Q: What does PBE give for FeCo₃B₂ (space group Fmm2)?
A: The magnetic moment is 0.89 μB per atom.